First-principles data

amorphous InGaZnO4 (cooled at 270 K/ps), O atom (neighbours Ga at 1.90 Å (which has 3 O), Zn at 1.98 Å (4 O), Zn at 2.02 Å (4 O), In at 2.15 Å (5 O); 2.28 Å from the defect) at an O vacancy (charge +1; the missing O was bonded to 1 In and 2 Ga; nearest metals Ga at 1.5 Å, Ga at 1.7 Å, In at 2.4 Å, In at 3.4 Å and In at 3.7 Å) / r2SCAN (remark: a learned potential made the glass; this form is never the stable one in HSE06) / spin-up minus spin-down s-electron count in the atomic PAW sphere 0.006 electrons / p component of the local spin magnetization in the PAW sphere 0.068 electrons